r2SCAN run on B33 ZrNi [Cmcm] finished: size of the Ni NMR quadrupolar coupling C_Q = 19.2 MHz, maximum nickel nuclear quadrupole resonance (NQR) frequency = 10.2 MHz